First-principles data

| Formula | System | Method | Remark | Result |
|---|---|---|---|---|
| yttrium-doped ZrO2 in the polar Pca2_1 phase, Y on 6.25% of cation sites with compensating V_O on 1.56% of O sites | one Zr30Y2O63 quasi-random supercell as a single-domain (001) film, equibiaxial strain of +2%, Voigt axes set with 1 on the long axis and 3 on the polarization vector counted from the fluorite structure | LDA | not checked against measurements | d33,f along the film normal -6.39 pm/V |
| Cu interstitial in a-ZnSnO3 | q = +2, EF = Eg/2 above the VBM, average of the lowest-energy sites of all cells | PBEsol on r2SCAN geometries | not checked against measurements; a learned potential made the glass | formation energy with μ_Cu = E(bulk Cu) -0.47 eV; solution energy relative to a free Cu atom -4.55 eV |
| amorphous indium-gallium oxide (3:1 In:Ga) | O atom (bonded to 3 In and 1 Ga at 1.95 to 2.51 Å), pristine structure from quench run 4 | HSE06 on r2SCAN geometries | such values missed their lab check; a learned potential made the glass | ¹⁷O quadrupole coupling constant (C_Q) 3.94 MHz |
| gaseous AuI⁻ | doublet, anion of: gold monoiodide | ωB97X-D3(BJ) | - | Au–I distance 2.657 Å |
| gas-phase dissociative ionization e⁻ + AlMePh → AlPh⁺ + CH3 + 2 e⁻ | - | PBE0-D3(BJ)//ωB97X-D3(BJ) | not checked against measurements | reaction threshold energy from thermochemistry at 0 K 9.40 eV |
| gaseous Li(OAc) | name: (acetato)lithium | B2GP-PLYP-D3(BJ)//ωB97X-D3(BJ) | not checked against measurements | vertical ionization energy 10.20 eV; first adiabatic ionization energy 9.10 eV |
| amorphous Si3N4 surface with 4.3 NH2 and 4.3 NH groups per nm² | C atom (bonded to 2 H and 2 C; one of 2 alike) of intact adsorbed BuNH2, at a coverage of 0.86/nm² | r2SCAN on r2SCAN+rVV10 geometries | one small patch, and a learned potential made the glass; the surface is metastable, as it has a lower form; a bond of the surface opens | Bader atomic charge q(C) in the electronic ground state 0.03 e; Bader charge on core-ionised C, counting the hole's positive charge -1.07 e; screening electrons gained by the adsorbate with the core hole (Bader count, which overstates charge transfer) 0.09; range of initial-state C 1s core-level shifts among like atoms (max − min) 0.11 eV |
| aq. ClO⁻ oxidation of Si(GeH3)(OH)2-GeH3 (Si-Ge bond, cluster model for SiGe) | multistep oxidation in 1 M etchant with 3 extra explicit solvent waters | PBE0-D3(BJ)/SMD//B3LYP-D4 | this method missed its lab check | relative Gibbs energy of the pre-reactive complex (25 °C, separated reactants as zero) 10.7 kJ/mol; relative Gibbs energy of the intermediate adduct (25 °C, separated reactants taken as zero) 33.1 kJ/mol; Gibbs energy of the second transition state relative to the separated reactants (Ge-O forms, Si-Ge breaks and O-Cl breaks, 25 °C) 39.2 kJ/mol; G(product complex) − G(separated reactants) at 25 °C -421.0 kJ/mol |